1. m-hafnium dioxide, indium incorporated on the hafnium sublattice complexed with scandium incorporated on the hafnium sublattice, charge -1, spin 1/2, about C1 symmetry, nucleus: Hf with 7 O at 2.05 to 2.25 Å, 2.1 Å from the atom with the most spin: r²SCAN on HSE06 geometries (remark: a lower, rearranged state exists; the isotropic part lacks core polarization) isotropic hyperfine coupling constant of ¹⁷⁷Hf -18.0 MHz, ¹⁷⁷Hf dipolar HFC A_dip (A∥ = A_iso + 2A_dip) -0.62 MHz